When a dilute O solute in Sc3TiC2 in P-3m1 is calculated with r2SCAN, the enthalpy of solution of O substituting for C is -7.01 eV, the enthalpy of solution of O substituting for C at the solubility limit is -0.16 eV and the misfit volume of substitutional oxygen on the carbon sublattice is -7.4 Å^3.

We ran r2SCAN on a dilute O impurity in Sc17Ti4Ta4C21 in No. 2 and found that its enthalpy of solution of O substituting for C is -7.77 eV, its enthalpy of solution of O substituting for C at the solubility limit is -0.93 eV and its misfit volume of substitutional oxygen on the carbon sublattice is -6.3 Å^3.